Simulation summary

Within r2SCAN-D4//ωB97X-D3(BJ), the gas-phase ligand exchange Rh(acac)(cod) + SiH2Cl2 → Rh(cod)Cl + SiH2ClOC(CH3)(CHC(CH3)(O)) (acac: acetylacetonate, cod: 1,5-cyclooctadiene) (remark: not checked against measurements; the saddle lies below the separated products) is found to have an activation enthalpy at 298 K (from separated reactants, singlet path) of 53.3 kJ/mol. Within ωB97M(2)//PBE0-D3(BJ), the gas-phase reaction Hf(MeCp)2Me(OMe) → Hf(MeCp)2HMe + HCHO (remark: not checked against measurements) is found to have an activation enthalpy at 298 K (one step) of 236.8 kJ/mol. Within CCSD(T)//ωB97X-D3(BJ), the bimolecular oxidative-addition reaction between W(CO)5(g) and NH3(g) producing WH(NH2)(CO)5(g) (remark: the same calculation in ωB97M-V missed its lab check on activation energies; its basis overbinds saddles with such heavy atoms, so the barrier is probably too low) is found to have an activation enthalpy at 298 K (from separated reactants, singlet path) of 72.5 kJ/mol. the gas-phase reaction MoCpMe(CO)3 + NH3 → MoCp(NH2)(CO)3 + CH4 was studied in ωB97M-V//PBE0-D3(BJ) (remark: not checked against measurements; the barrier from the reactants' complex may be much higher), where its activation enthalpy at 298 K (one step, from separated reactants) equals 233.9 kJ/mol, its Gibbs energy of activation at 298 K and 1 bar (one step, from separated reactants) equals 274 kJ/mol, its Gibbs energy of activation at 500 K and 1 bar (one step, from separated reactants) equals 303 kJ/mol and its Gibbs energy of activation at 700 K and 1 bar (one step, from separated reactants) equals 330 kJ/mol.